Computed values

compound; case; method; Nb 4d character of the excess-electron orbital in the relaxed anion [%]; F 2p character of the excess-electron orbital in the relaxed anion [%]; fraction of the relaxed anion's excess-electron orbital outside the occupied free-atom shells [%]; excess-electron orbital RMS radius (optimised anion) [Å]
gaseous NbF5(py); name: pentafluoro(pyridine)niobium; ωB97M-V//ωB97X-D3(BJ); 72; 19; 9; 1.3